DFT results

crystal  space group  case  functional  result
Ba<sub>2</sub>HfPbO<sub>6</sub>  P4/mmm, #123  Sb<sub>Pb</sub>, substituted fraction x = 1/4  GGA-PBEsol  calculated ε(lowest unoccupied) − ε(highest occupied) 0.000 eV
Ta<sub>2</sub>NbAl<sub>9</sub>  Fmmm, #69  Hf<sub>Ta</sub>, substituted fraction x = 1/6  GGA-PBE  density of states within about 0.4 eV of the Fermi energy 0.206 states/eV per atom